Calculated properties

DFT-r2SCAN predicts that tetragonal Zn₄Cu₅Ta (space group P4/mmm, no. 123) has a states at the Fermi level per eV per atom of its element (Ta 5d) of 1.17, a states at the Fermi level per eV per atom of its element (Cu 3d) of 0.10 and a states at the Fermi level per eV per atom of its element (Zn 3d) of 0.007.
DFT-r2SCAN predicts that rhombohedral Pt₉La₂Sr (space group R3̄m, no. 166) has a states at the Fermi level per eV per atom of its element (Sr 4d) of 0.24, a states at the Fermi level per eV per atom of its element (La 5d) of 0.32, a states at the Fermi level per eV per atom of its element (La 4f) of 0.048 and a states at the Fermi level per eV per atom of its element (Pt 5d) of 0.67.
DFT-r2SCAN predicts that RuIr5Ga6 (space group Immm) has a states at the Fermi level per eV per atom of its element (Ru 4d) of 0.21, a states at the Fermi level per eV per atom of its element (Ir 5d) of 0.17, a states at the Fermi level per eV per atom of its element (Ga 4s) of 0.040 and a states at the Fermi level per eV per atom of its element (Ga 4p) of 0.050.
DFT-r2SCAN predicts that tetragonal Ag₄La₃Ba (space group P4/mmm, no. 123) has a states at the Fermi level per eV per atom of its element (Ba 5d) of 0.76, a states at the Fermi level per eV per atom of its element (La 5d) of 1.06, a states at the Fermi level per eV per atom of its element (La 4f) of 0.13 and a states at the Fermi level per eV per atom of its element (Ag 4d) of 0.059.
DFT-r2SCAN predicts that tetragonal Sn₃Mg₅Cs₂ (space group I4/mmm, no. 139) has a states at the Fermi level per eV per atom of its element (Sn 5s) of 0.006 and a states at the Fermi level per eV per atom of its element (Sn 5p) of 0.67.
DFT-r2SCAN gives tetragonal Al₃Y₅ (space group I4/mcm, no. 140) a states at the Fermi level per eV per atom of its element (Y 4d) of 0.88 and a states at the Fermi level per eV per atom of its element (Al 3p) of 0.34.
DFT-r2SCAN predicts that Ti4MoTe4 (space group I4/m) has a states at the Fermi level per eV per atom of its element (Ti 3d) of 0.41, a states at the Fermi level per eV per atom of its element (Mo 4d) of 0.084, a states at the Fermi level per eV per atom of its element (Te 5s) of 0.001 and a states at the Fermi level per eV per atom of its element (Te 5p) of 0.054.
r2SCAN+rVV10 predicts that tetragonal BiAuCa₂ (space group P4/mmm, no. 123) has a states at the Fermi level per eV per atom of its element (Ca 3d) of 0.18, a states at the Fermi level per eV per atom of its element (Au 5d) of 0.017, a states at the Fermi level per eV per atom of its element (Bi 6s) of 0.014 and a states at the Fermi level per eV per atom of its element (Bi 6p) of 0.32.
r2SCAN+U predicts that AgMn3(BO3)4 (space group R32) has a states at the Fermi level per eV per atom of its element (Ag 4d) of 0.11, a states at the Fermi level per eV per atom of its element (Mn 3d) of 0.29, a states at the Fermi level per eV per atom of its element (B 2p) of 0.006 and a states at the Fermi level per eV per atom of its element (O 2p) of 0.067.
DFT-r2SCAN gives tetragonal In₂Au₇MnSb₂ (space group I4/mmm, no. 139) a states at the Fermi level per eV per atom of its element (Mn 3d) of 0.25, a states at the Fermi level per eV per atom of its element (Au 5d) of 0.12, a states at the Fermi level per eV per atom of its element (In 5s) of 0.077, a states at the Fermi level per eV per atom of its element (In 5p) of 0.53, a states at the Fermi level per eV per atom of its element (Sb 5s) of 0.037 and a states at the Fermi level per eV per atom of its element (Sb 5p) of 0.61.
DFT-r2SCAN gives rhombohedral Ga₄Rh₂NiLa (space group R3̄m, no. 166) a states at the Fermi level per eV per atom of its element (La 5d) of 0.54, a states at the Fermi level per eV per atom of its element (La 4f) of 0.13, a states at the Fermi level per eV per atom of its element (Ni 3d) of 0.46, a states at the Fermi level per eV per atom of its element (Rh 4d) of 0.54, a states at the Fermi level per eV per atom of its element (Ga 4s) of 0.043 and a states at the Fermi level per eV per atom of its element (Ga 4p) of 0.25.
DFT-r2SCAN predicts that Ca3Rh2In2 (space group Pbcm) has a states at the Fermi level per eV per atom of its element (Ca 3d) of 0.27, a states at the Fermi level per eV per atom of its element (Rh 4d) of 0.42, a states at the Fermi level per eV per atom of its element (In 5s) of 0.045 and a states at the Fermi level per eV per atom of its element (In 5p) of 0.74.